optB86b-vdW run on orthorhombic Zr2TaGe6 (C222) (remark: doubtful: it includes the strain energy of another functional's geometry) finished: alloy formation enthalpy from the P6222 parent compounds ZrGe2 and TaGe2 = -10.59 meV/atom